Calculated properties

Within r²SCAN on HSE06 geometries, N on O's site next to S on O's site in monoclinic HfO2 (P21/c) (charge 0, spin 1/2, on the O site with 4 Hf at a mean 2.20 Å and the O site with 3 Hf at a mean 2.08 Å, about C1 symmetry, nucleus: Hf with 6 O at 2.04 to 2.27 Å and 1 S at 2.43 Å, 4.15 Å from the atom with the most spin) (remark: this charge is never the stable one) is found to have an atomic spin population (Voronoi partitioning) of 0.010 electrons.